With PBEsol, we obtain for NbAl5 (Amm2) a lowest zone-center optical phonon frequency (negative if imaginary) of 107.2 cm⁻¹.
Calculations on MgAgZn2 (P4/mmm) (on the lattice of MgPdZn2) with HISS yield a lowest zone-center optical phonon frequency (negative if imaginary) of 120.3 cm⁻¹.
Calculations on Cd3BiClI2 (Pm) with rSCAN yield a calculated bandgap of 0.28 eV.
Calculations on HfMo3CN3 (Amm2) with r2SCAN yield a DOS near E_F (about ±0.2 eV) of 0.420 states/eV per atom.
With WC, we obtain for Cs2CoClF5 (I4mm) (remark: doubtful: it includes the strain energy of another functional's geometry) an energy of mixing ΔE_mix (reference states: Cs2CoF6 and Cs2CoCl6, both in space group Fm-3m) of 31.17 meV per atom.
Calculations on Sn2TiSe4Te2 (C2/m) with HSE06+D3(BJ) (remark: doubtful: it relaxed to a cell whose proportions differ from the given one's by over 8%) yield a DOS near E_F (about ±0.2 eV) of 0.251 states/eV per atom.
Calculations on Mg2Zn5S5Te2 (R3m) with PBEsol yield a lowest zone-center optical phonon frequency (negative if imaginary) of 28.86 cm⁻¹.
With r2SCAN, we obtain for Be2CdHgTe4 (I-4) (remark: without LO-TO splitting) a highest-frequency Γ mode without LO–TO splitting of 446 cm⁻¹.
With HSE06, we obtain for BaCu2Si2N (I4/mmm) a bulk modulus of 92 GPa.
With PBEsol, we obtain for In3Al3NP5 (P3m1) (+0.5% uniaxial strain along [1-100]) a cell volume per atom of 21.2 Å^3/atom.
With LDA, we obtain for Ti2Pt3 (C2/m) a DOS near E_F (about ±0.2 eV) of 0.864 states/eV per atom.
With PET-OMAD-S (machine-learned potential), we obtain for Hf2WAl3 (R-3m) (-1.5% uniaxial strain along [0001]) a strain energy per atom of 2.443 meV per atom and a uniaxial stress σ (positive in tension) of -3.146 GPa.